Crystal, Symmetry, Case, Functional, Remark, Result
1T-PtS2, P-3m1, "substitutional antimony impurity at the sulfur site, 1 out of 18", HSE06+D3(BJ), doubtful, net spin moment of the cell 0.000 μB; largest spin moment on one atom 0.000 μB
(10-10) Ta2PdAl3 surface, P6_3/mmc, 8.9 Å slab, HISS, doubtful: it includes the strain energy of another functional's geometry, surface energy 2.38 J/m2
(110) Pd8Zn3P2 surface, Cmmm, 13.0 Å slab, DFT-PBEsol, -, work function 4.70 eV
Ba2ZnAgPb2, C2/m, -, DFT-PBEsol, -, volume 32.2 Å³/atom
Ta2O5, Cmcm, "neutral Ta vacancy, 42-atom cell, O-rich", DFT-HSE06, doubtful: it includes the strain energy of another functional's geometry, defect formation energy 5.33 eV
(110) Mg3Y2 surface, P4/mmm, 7.9 Å slab, DFT-HSE06, -, work function 3.64 eV
In3Ga5Se5S3, P3m1, "neutral selenium vacancy (site 1 of 5), 64-atom supercell", B1WC, -, theoretical widest gap near the Fermi level 0.838 eV; theoretical gap between filled and empty levels 0.838 eV
(11-20) hcp Au surface, -, 7.2 Å slab, DFT-r2SCAN, doubtful, density of states within about 0.2 eV of the Fermi level 0.264 states/eV per atom
(110) zircon-type ScAsO4 surface, -, 9.5 Å slab, DFT-r2SCAN, -, theoretical smallest direct gap 4.072 eV
Ba2Au5Ga, -, "slab cut parallel to the (100) plane, ca. 10 Å thick, in the ordered crystal's own setting, outermost Au sites occupied by Ag", DFT-HSE06, -, work function 3.43 eV
MoSi7C8, P3m1, "substitutional indium impurity at the silicon site (site 4 of 7), 14.3% In doping", N12-SX, -, density of states within about 0.4 eV of the Fermi level 0.116 states/eV per atom
MgSeO3, Pnma, "(100) surface, 8.8 Å film", DFT-r2SCAN, -, theoretical smallest direct gap 3.767 eV